[scalar-relativistic MP2] pair of neutral Sr and Mo atoms in vacuum, lowest electronic state found, spin-unrestricted (remark: unlike r2SCAN's): difference between the numbers of majority- and minority-spin electrons at 1 Å = 0.00, difference between the numbers of majority- and minority-spin electrons at 1.4 Å = 2, difference between the numbers of majority- and minority-spin electrons at 1.5 Å = 2, difference between the numbers of majority- and minority-spin electrons at 1.6 Å = 2, difference between the numbers of majority- and minority-spin electrons at 2.6 Å = 6
[scalar-relativistic r²SCAN] pair of neutral Sr and Lu atoms in vacuum, lowest electronic state found, spin-unrestricted: difference between the numbers of majority- and minority-spin electrons at 1.4 Å = 3, difference between the numbers of majority- and minority-spin electrons at 1.5 Å = 3, difference between the numbers of majority- and minority-spin electrons at 1.6 Å = 3, difference between the numbers of majority- and minority-spin electrons at 1.8 Å = 3, difference between the numbers of majority- and minority-spin electrons at 2 Å = 3, difference between the numbers of majority- and minority-spin electrons at 2.2 Å = 3
[scalar-relativistic r²SCAN] pair of neutral Be and K atoms in vacuum, lowest electronic state found, spin-unrestricted: difference between the numbers of majority- and minority-spin electrons at 0.3 Å = 3, difference between the numbers of majority- and minority-spin electrons at 0.35 Å = 3, difference between the numbers of majority- and minority-spin electrons at 0.4 Å = 3, difference between the numbers of majority- and minority-spin electrons at 0.45 Å = 3, difference between the numbers of majority- and minority-spin electrons at 0.5 Å = 3, difference between the numbers of majority- and minority-spin electrons at 0.6 Å = 3
[scalar-relativistic MP2] an isolated pair of neutral Rb and Bi atoms, lowest electronic state found, spin-unrestricted (remark: unlike r2SCAN's): difference between the numbers of majority- and minority-spin electrons at 2.4 Å = 0.00
[scalar-relativistic MP2] pair of neutral Cr and Rh atoms in vacuum, lowest electronic state found, spin-unrestricted (remark: less sure, as one determinant describes the pair poorly; unlike r2SCAN's): difference between the numbers of majority- and minority-spin electrons at 1.6 Å = 1, difference between the numbers of majority- and minority-spin electrons at 1.8 Å = 1, difference between the numbers of majority- and minority-spin electrons at 2 Å = 5
[scalar-relativistic r²SCAN] pair of neutral Mg and Fe atoms in vacuum, lowest electronic state found, spin-unrestricted: difference between the numbers of majority- and minority-spin electrons at 1.6 Å = 4, difference between the numbers of majority- and minority-spin electrons at 1.8 Å = 4, difference between the numbers of majority- and minority-spin electrons at 2 Å = 4, difference between the numbers of majority- and minority-spin electrons at 2.2 Å = 4
[scalar-relativistic MP2] an isolated pair of neutral Fe and Te atoms, lowest electronic state found, spin-unrestricted (remark: less sure, as one determinant describes the pair poorly; unlike r2SCAN's): difference between the numbers of majority- and minority-spin electrons at 1.1 Å = 0.00, difference between the numbers of majority- and minority-spin electrons at 1.2 Å = 0.00
[scalar-relativistic MP2] an isolated pair of neutral B and Ta atoms, lowest electronic state found, spin-unrestricted (remark: less sure, as one determinant describes the pair poorly; unlike r2SCAN's): difference between the numbers of majority- and minority-spin electrons at 1.3 Å = 0.00, difference between the numbers of majority- and minority-spin electrons at 1.4 Å = 0.00
[scalar-relativistic Hartree-Fock] pair of neutral Se and Ru atoms in vacuum, lowest electronic state found, spin-unrestricted (remark: unlike r2SCAN's): difference between the numbers of majority- and minority-spin electrons at 1 Å = 4, difference between the numbers of majority- and minority-spin electrons at 1.3 Å = 2, difference between the numbers of majority- and minority-spin electrons at 1.4 Å = 4, difference between the numbers of majority- and minority-spin electrons at 1.5 Å = 4, difference between the numbers of majority- and minority-spin electrons at 1.6 Å = 4
[scalar-relativistic r²SCAN] pair of neutral W and Hg atoms in vacuum, lowest electronic state found, spin-unrestricted (remark: spin-contaminated, so the true ground state's may differ): difference between the numbers of majority- and minority-spin electrons at 0.7 Å = 2, difference between the numbers of majority- and minority-spin electrons at 1.8 Å = 4
[scalar-relativistic MP2] an isolated pair of neutral Cr and Sn atoms, lowest electronic state found, spin-unrestricted (remark: unlike r2SCAN's): difference between the numbers of majority- and minority-spin electrons at 2.2 Å = 8, difference between the numbers of majority- and minority-spin electrons at 2.4 Å = 8
[scalar-relativistic r²SCAN] an isolated pair of neutral He and Sr atoms, lowest electronic state found, spin-unrestricted: difference between the numbers of majority- and minority-spin electrons at 2.2 Å = 0.00, difference between the numbers of majority- and minority-spin electrons at 2.4 Å = 0.00, difference between the numbers of majority- and minority-spin electrons at 2.6 Å = 0.00, difference between the numbers of majority- and minority-spin electrons at 2.8 Å = 0.00, difference between the numbers of majority- and minority-spin electrons at 3 Å = 0.00, difference between the numbers of majority- and minority-spin electrons at 3.25 Å = 0.00
[scalar-relativistic Hartree-Fock] pair of neutral Cu and Ir atoms in vacuum, lowest electronic state found, spin-unrestricted (remark: unlike r2SCAN's): difference between the numbers of majority- and minority-spin electrons at 0.7 Å = 2, difference between the numbers of majority- and minority-spin electrons at 0.8 Å = 2, difference between the numbers of majority- and minority-spin electrons at 0.9 Å = 2, difference between the numbers of majority- and minority-spin electrons at 1 Å = 2, difference between the numbers of majority- and minority-spin electrons at 2.2 Å = 4
[scalar-relativistic r²SCAN] an isolated pair of neutral Mn and Se atoms, lowest electronic state found, spin-unrestricted: difference between the numbers of majority- and minority-spin electrons at 1.2 Å = 5, difference between the numbers of majority- and minority-spin electrons at 1.3 Å = 5, difference between the numbers of majority- and minority-spin electrons at 1.4 Å = 5, difference between the numbers of majority- and minority-spin electrons at 1.5 Å = 5, difference between the numbers of majority- and minority-spin electrons at 1.6 Å = 5, difference between the numbers of majority- and minority-spin electrons at 1.8 Å = 5
[scalar-relativistic r²SCAN] pair of neutral Ga and Pt atoms in vacuum, lowest electronic state found, spin-unrestricted: difference between the numbers of majority- and minority-spin electrons at 1.4 Å = 1, difference between the numbers of majority- and minority-spin electrons at 1.5 Å = 1, difference between the numbers of majority- and minority-spin electrons at 1.6 Å = 1, difference between the numbers of majority- and minority-spin electrons at 1.8 Å = 1, difference between the numbers of majority- and minority-spin electrons at 2 Å = 1
[scalar-relativistic r²SCAN] pair of neutral Mg and Sr atoms in vacuum, lowest electronic state found, spin-unrestricted: difference between the numbers of majority- and minority-spin electrons at 0.5 Å = 0.00, difference between the numbers of majority- and minority-spin electrons at 0.6 Å = 2, difference between the numbers of majority- and minority-spin electrons at 1.1 Å = 2, difference between the numbers of majority- and minority-spin electrons at 1.2 Å = 2, difference between the numbers of majority- and minority-spin electrons at 1.3 Å = 2, difference between the numbers of majority- and minority-spin electrons at 1.4 Å = 2